First-principles data

Task: estimate the r²SCAN+rVV10 result for the reaction Cu(hfac)2 → Cu(hfac)* + hfac* (Cu(hfac)2 = bis(hexafluoroacetylacetonato)copper) at a full inhibitor layer of aniline (bound by aniline → C6H6N* + ½ H2; 1.9 per nm²), less one molecule per cell, on bare Ru(0001) slab (simulation cell cross-section 1.57 nm²) (remark: not checked against measurements; from a constrained structure, not a true saddle).
Answer: ETS relative to the separated reactants -4.12 eV and ETS(inhibited) − ETS(uninhibited), each at its best site 0.40 eV

Task: estimate the optB88-vdW//r²SCAN+rVV10 result for the reaction O-H* + HfCpCl3 → O-Hf(C5H5)Cl2* + HCl (HfCpCl3 = trichloro(cyclopentadienyl)hafnium) at a full inhibitor layer of acetic acid (bound by AcOH + OH* → C2H3O2* + H2O; 6.7 per nm²), less one molecule per cell, on a-HfO2 with an OH site density of 6.7 sites/nm² (simulation cell cross-section 1.19 nm²) (remark: not checked against measurements; a surface atom is drawn up, over an unknown barrier; from a constrained structure, not a true saddle; one patch of a glass that a learned potential made).
Answer: ETS relative to the separated reactants 1.03 eV, transition-state energy relative to the adsorbed state 2.25 eV and ETS(inhibited) − ETS(uninhibited), each at its best site 2.22 eV

Q: What does rev-vdW-DF2//r²SCAN+rVV10 give for the reaction Hf(NMe2)4 → C8H23HfN4* + H* (by C-H scission; Hf(NMe2)4 = tetrakis(dimethylamido)hafnium) at a full inhibitor layer of butanal (bound by butanal → C4H7O* + ½ H2; 5.4 per nm²) on bare Pt(111) slab (simulation cell cross-section 1.67 nm²) (remark: not checked against measurements; an unconfirmed saddle; the inhibitors move aside, over an unknown barrier; the reference layer relaxed to a lower form)?
A: The ETS relative to the separated reactants is 1.41 eV, the transition-state energy relative to the adsorbed state is 1.94 eV and the ETS(inhibited) − ETS(uninhibited), each at its best site is 4.18 eV.

Task: estimate the RPBE//r²SCAN+rVV10 result for the reaction Mn(EtCp)2 → C14H17Mn* + H* (by C-H scission; Mn(EtCp)2 = bis(ethylcyclopentadienyl)manganese) on bare Cu(111) (0.88 nm² cell) (remark: r2SCAN+rVV10 missed its lab check on barriers; crowded by its periodic images; the gas's spin state is unsure).
Answer: ETS relative to the separated reactants 0.88 eV

Task: estimate the optB88-vdW//r²SCAN+rVV10 result for the reaction CoCp2 → Co(C5H5)* + C5H5* (CoCp2 = bis(cyclopentadienyl)cobalt) on bare Mo(110) slab (simulation cell cross-section 1.12 nm²) (remark: r2SCAN+rVV10 missed its lab check on barriers; from a constrained structure, not a true saddle).
Answer: ETS relative to the separated reactants -2.88 eV

Task: estimate the rev-vdW-DF2//r²SCAN+rVV10 result for the reaction SiH(NMe2)3 → SiH(NMe2)2* + NMe2* (SiH(NMe2)3 = tris(dimethylamino)silane) at a full inhibitor layer of butanethiol (bound by BuSH → C4H9S* + ½ H2; 6.1 per nm²), less one molecule per cell, on bare W(110) (1.48 nm² cell) (remark: not checked against measurements; from a constrained structure, not a true saddle; the inhibitors move aside, over an unknown barrier; the reference layer relaxed to a lower form).
Answer: ETS relative to the separated reactants 4.27 eV, transition-state energy relative to the adsorbed state 4.76 eV and ETS(inhibited) − ETS(uninhibited), each at its best site 6.00 eV

Task: estimate the r²SCAN+rVV10 result for the reaction O-[C10H23Si]* + MoCl5 → O-MoCl4* + [C10H23Si]Cl at a full inhibitor layer of (dimethylamino)dimethyl(octyl)silane (bound by SiMe2(nOct)(NMe2) + H* → SiC10H23* + C2H7N; 2.8 per nm²), less one molecule per cell, on a-SiO2 with an OH site density of 4.1 sites/nm² (simulation cell cross-section 1.45 nm²) (remark: not checked against measurements; one patch of a glass that a learned potential made; the reference layer relaxed to a lower form; the slab has a lower form).
Answer: ETS relative to the separated reactants 2.19 eV, transition-state energy relative to the adsorbed state 2.85 eV, reaction energy to the adsorbed products, relative to the separated reactants 0.75 eV and ΔE, separated reactants → separated products 0.63 eV

Task: estimate the optB88-vdW//r²SCAN+rVV10 result for the reaction [C2H5S]* + Ru(tmm)(CO)3 → [C2H5S]Ru(tmm)(CO)2* + CO (Ru(tmm)(CO)3 = tricarbonyl(trimethylenemethane)ruthenium) at a full inhibitor layer of diethyl disulfide (bound by Et2S2 → 2 C2H5S*; 2.8 per nm²), less one molecule per cell, on bare TiN(100) (1.78 nm² cell) (remark: not checked against measurements; a higher saddle may lie on the way; from a constrained structure, not a true saddle).
Answer: ETS relative to the separated reactants 1.64 eV and transition-state energy relative to the adsorbed state 2.55 eV

Q: What does rev-vdW-DF2//r²SCAN+rVV10 give for the reaction Ru(EtCp)2 → C14H17Ru* + H* (by C-H scission; Ru(EtCp)2 = bis(ethylcyclopentadienyl)ruthenium) at a full inhibitor layer of acetic acid (bound by AcOH + OH* → C2H3O2* + H2O; 3.8 per nm²), less one molecule per cell, on disordered RuO2 layer on Ru(0001), with 3.8 OH per nm² (a model of ruthenium's native oxide) (simulation cell cross-section 1.57 nm²) (remark: not checked against measurements; from a constrained structure, not a true saddle; its electronic state is in doubt; one patch of a glass that a learned potential made; the reference layer relaxed to a lower form)?
A: The ETS relative to the separated reactants is 1.01 eV, the transition-state energy relative to the adsorbed state is 1.78 eV and the ETS(inhibited) − ETS(uninhibited), each at its best site is 1.20 eV.

Task: estimate the optB88-vdW//r²SCAN+rVV10 result for the reaction Hf(NMe2)4 → Hf(NMe2)3* + NMe2* (Hf(NMe2)4 = tetrakis(dimethylamido)hafnium) at a full inhibitor layer of (dimethylamino)trimethylsilane (bound by SiMe3(NMe2) + H* → SiC3H9* + C2H7N; 2.8 per nm²), less one molecule per cell, on hydroxylated w-ZnO(0001) with 5.6 bridging OH nm⁻² (simulation cell cross-section 1.44 nm²) (remark: not checked against measurements; a lower path may exist; a surface atom is drawn up, over an unknown barrier; from a constrained structure, not a true saddle; the polar slab has an unscreened field; the top may be a constrained point on the way into the layer).
Answer: ETS relative to the separated reactants -0.39 eV and ETS(inhibited) − ETS(uninhibited), each at its best site 2.50 eV

Q: What does optB88-vdW//r²SCAN+rVV10 give for the reaction [C4H9S]* + Hf(NMe2)4 → NMe2* + [C4H9S]Hf(NMe2)3 (Hf(NMe2)4 = tetrakis(dimethylamido)hafnium) at a full inhibitor layer of butanethiol (bound by BuSH → C4H9S* + ½ H2; 7.0 per nm²) on bare Rh(111) slab (simulation cell cross-section 0.99 nm²) (remark: not checked against measurements; a surface atom is drawn up, over an unknown barrier; an inhibitor lifts off the surface, over an unknown barrier; from a constrained structure, not a true saddle; its electronic state is in doubt; r2SCAN+rVV10's magnetism here may be an artefact)?
A: The ETS relative to the separated reactants is 2.71 eV and the transition-state energy relative to the adsorbed state is 3.45 eV.

Q: What does rev-vdW-DF2//r²SCAN+rVV10 give for the reaction O-H* + MoO2Cl2 → O-MoO2Cl* + HCl at a full inhibitor layer of butylsilane (bound by SiH3(nBu) + H* → SiC4H11* + H2; 2.7 per nm²), less one molecule per cell, on a-Al2O3 with an OH site density of 7.2 sites/nm² (simulation cell cross-section 1.11 nm²) (remark: not checked against measurements; a higher saddle may lie on the way; an unconfirmed saddle; one patch of a glass that a learned potential made; the slab has a lower form)?
A: The ETS relative to the separated reactants is -0.17 eV and the transition-state energy relative to the adsorbed state is 0.40 eV.